[r2SCAN+rVV10] one Mo atom on unsupported monolayer h-BN with a four-atom pore (one B and its three neighbours missing), adsorption site, 68-atom periodic sheet: energy of the highest occupied state referenced to the atom-side vacuum level = -4.15 eV, lowest unoccupied molecular orbital (LUMO) energy with respect to the vacuum on the atom's side of the sheet = -2.68 eV
[r2SCAN+rVV10] one W atom on a free-standing pristine PtSe2 monolayer with the octahedral 1T structure, adsorption site, 48-atom periodic sheet: energy of the highest occupied state referenced to the atom-side vacuum level = -5.24 eV, lowest unoccupied molecular orbital (LUMO) energy with respect to the vacuum on the atom's side of the sheet = -4.76 eV
[HSE06+rVV10 on r2SCAN+rVV10 geometries] free-standing monolayer 1H-MoS2 with a 21.8° tilt boundary of pentagons and heptagons, with S-S bonds, 2D periodic supercell with 120 atoms (remark: the cell has a second, opposite boundary): highest occupied level relative to vacuum = -5.77 eV, vacuum-referenced LUMO energy = -5.17 eV
[HSE06+rVV10 on r2SCAN+rVV10 geometries] single Nb atom on freestanding pristine monolayer WSe2 in the 1H phase, adsorption site, 81-atom periodic sheet: energy of the highest occupied state referenced to the atom-side vacuum level = -4.24 eV, lowest unoccupied molecular orbital (LUMO) energy with respect to the vacuum on the atom's side of the sheet = -3.23 eV
[HSE06+rVV10 on r2SCAN+rVV10 geometries] one Mo atom on free-standing monolayer 1H-MoTe2 with one Mo vacancy, adsorption site, 62-atom periodic sheet: energy of the highest occupied state referenced to the atom-side vacuum level = -4.91 eV, lowest unoccupied molecular orbital (LUMO) energy with respect to the vacuum on the atom's side of the sheet = -4.06 eV
[HSE06+rVV10 on r2SCAN+rVV10 geometries] Pt on free-standing pristine 1L h-BN under +2% biaxial strain (tensile), adsorption site, 72-atom periodic sheet: energy of the highest occupied state referenced to the atom-side vacuum level = -5.86 eV, lowest unoccupied molecular orbital (LUMO) energy with respect to the vacuum on the atom's side of the sheet = -2.93 eV
[HSE06+rVV10 on r2SCAN+rVV10 geometries] one Cr atom on a free-standing pristine PtS2 monolayer with the octahedral 1T structure, adsorption site, 48-atom periodic sheet: energy of the highest occupied state referenced to the atom-side vacuum level = -5.06 eV, lowest unoccupied molecular orbital (LUMO) energy with respect to the vacuum on the atom's side of the sheet = -4.05 eV
[HSE06+rVV10 on r2SCAN+rVV10 geometries] one Mo atom on free-standing pristine hexagonal bilayer SiO2, where it lands, in a periodic sheet of 84 atoms: energy of the highest occupied state referenced to the atom-side vacuum level = -4.65 eV, lowest unoccupied molecular orbital (LUMO) energy with respect to the vacuum on the atom's side of the sheet = -2.45 eV
[HSE06+rVV10 on r2SCAN+rVV10 geometries] one Cd atom on unsupported monolayer h-BN with a four-atom pore (one B and its three neighbours missing), adsorption site, 68-atom periodic sheet: energy of the highest occupied state referenced to the atom-side vacuum level = -5.40 eV, lowest unoccupied molecular orbital (LUMO) energy with respect to the vacuum on the atom's side of the sheet = -2.20 eV
[HSE06+rVV10 on r2SCAN+rVV10 geometries] Hf adatom on a free-standing 1T-ZrS2 monolayer with a nearest-neighbour S divacancy across the layer, one vacancy in the top and one in the bottom face, adsorption site, 46-atom periodic sheet: energy of the highest occupied state referenced to the atom-side vacuum level = -5.36 eV, lowest unoccupied molecular orbital (LUMO) energy with respect to the vacuum on the atom's side of the sheet = -4.94 eV
[r2SCAN+rVV10] one Al atom on free-standing monolayer h-BN with a single N vacancy, where it lands from above, in a periodic sheet of 71 atoms: energy of the highest occupied state referenced to the atom-side vacuum level = -4.36 eV, lowest unoccupied molecular orbital (LUMO) energy with respect to the vacuum on the atom's side of the sheet = -2.59 eV
[HSE06+rVV10 on r2SCAN+rVV10 geometries] one In atom on a substrate-free 1H-WSe2 single layer with an isolated Se vacancy in the upper atomic plane of Se, adatom arriving from the upper side, at its relaxed position, 80-atom periodic layer: energy of the highest occupied state referenced to the atom-side vacuum level = -4.94 eV, lowest unoccupied molecular orbital (LUMO) energy with respect to the vacuum on the atom's side of the sheet = -3.95 eV
[r2SCAN+rVV10] Sn adatom on a free-standing 1H-MoS2 monolayer with a V_S2 column vacancy (top and bottom S of the same column missing), adsorption site, 79-atom periodic sheet: energy of the highest occupied state referenced to the atom-side vacuum level = -5.48 eV, lowest unoccupied molecular orbital (LUMO) energy with respect to the vacuum on the atom's side of the sheet = -4.91 eV
[HSE06+rVV10 on r2SCAN+rVV10 geometries] In adatom on a free-standing 1T-PtSe2 monolayer with a nearest-neighbour Se divacancy across the layer, one vacancy in the top and one in the bottom face, adsorption site, 46-atom periodic sheet: energy of the highest occupied state referenced to the atom-side vacuum level = -5.56 eV, lowest unoccupied molecular orbital (LUMO) energy with respect to the vacuum on the atom's side of the sheet = -4.57 eV
[HSE06+rVV10 on r2SCAN+rVV10 geometries] one magnesium atom on an unsupported GaS monolayer with one sulfur vacancy on the upper side, adatom arriving from the upper side, at its relaxed position, 63-atom periodic layer: energy of the highest occupied state referenced to the atom-side vacuum level = -5.41 eV, lowest unoccupied molecular orbital (LUMO) energy with respect to the vacuum on the atom's side of the sheet = -3.63 eV
[r2SCAN+rVV10] one lithium atom on free-standing monolayer 1H-MoTe2 with one molybdenum vacancy, adsorption site, 62-atom periodic sheet: energy of the highest occupied state referenced to the atom-side vacuum level = -4.52 eV, lowest unoccupied molecular orbital (LUMO) energy with respect to the vacuum on the atom's side of the sheet = -3.98 eV
[r2SCAN+rVV10] single Rh atom on a freestanding h-BN sheet, one layer thick, with one N atom removed, adatom arriving from the upper side, at its relaxed position, 71-atom periodic layer: energy of the highest occupied state referenced to the atom-side vacuum level = -5.34 eV, lowest unoccupied molecular orbital (LUMO) energy with respect to the vacuum on the atom's side of the sheet = -2.06 eV
[r2SCAN+rVV10] single Au atom on free-standing monolayer 1H-WSe2 with a V_WSe3 vacancy complex (one W and three neighbouring Se, cut from the upper face), adatom arriving from the upper side, at its relaxed position, 77-atom periodic layer: energy of the highest occupied state referenced to the atom-side vacuum level = -4.98 eV, lowest unoccupied molecular orbital (LUMO) energy with respect to the vacuum on the atom's side of the sheet = -4.65 eV
[HSE06+rVV10 on r2SCAN+rVV10 geometries] Fe single atom on a free-standing 1H-MoTe2 monolayer with a single O-for-Te substitution in the top Te layer, adatom arriving from the upper side, at its relaxed position, 63-atom periodic layer: energy of the highest occupied state referenced to the atom-side vacuum level = -4.45 eV, lowest unoccupied molecular orbital (LUMO) energy with respect to the vacuum on the atom's side of the sheet = -3.82 eV
[HSE06+rVV10 on r2SCAN+rVV10 geometries] one Cs atom on free-standing monolayer h-BN with a four-atom hole (one N and its three neighbours) whose 6 rim atoms are replaced by O, where it lands, in a periodic sheet of 68 atoms: energy of the highest occupied state referenced to the atom-side vacuum level = -2.11 eV, lowest unoccupied molecular orbital (LUMO) energy with respect to the vacuum on the atom's side of the sheet = -1.78 eV
[HSE06+rVV10 on r2SCAN+rVV10 geometries] one Mn atom on free-standing monolayer 1H-MoTe2 with one Mo vacancy, where it lands, in a periodic sheet of 62 atoms: energy of the highest occupied state referenced to the atom-side vacuum level = -4.69 eV, lowest unoccupied molecular orbital (LUMO) energy with respect to the vacuum on the atom's side of the sheet = -3.99 eV
[HSE06+rVV10 on r2SCAN+rVV10 geometries] single Mn adatom on free-standing monolayer h-BN with an H-terminated six-atom ring vacancy (6 rim atoms, one H each), adsorption site, 72-atom periodic sheet: energy of the highest occupied state referenced to the atom-side vacuum level = -4.71 eV, lowest unoccupied molecular orbital (LUMO) energy with respect to the vacuum on the atom's side of the sheet = -1.59 eV
[r2SCAN+rVV10] one aluminum atom on an unsupported GaSe monolayer with one selenium vacancy on the upper side, adatom arriving from the upper side, at its relaxed position, 63-atom periodic layer: energy of the highest occupied state referenced to the atom-side vacuum level = -5.36 eV, lowest unoccupied molecular orbital (LUMO) energy with respect to the vacuum on the atom's side of the sheet = -4.38 eV
[HSE06+rVV10 on r2SCAN+rVV10 geometries] one Sn atom on free-standing monolayer GaSe with one Se vacancy in the upper face, where it lands from above, in a periodic sheet of 63 atoms: energy of the highest occupied state referenced to the atom-side vacuum level = -5.75 eV, lowest unoccupied molecular orbital (LUMO) energy with respect to the vacuum on the atom's side of the sheet = -4.62 eV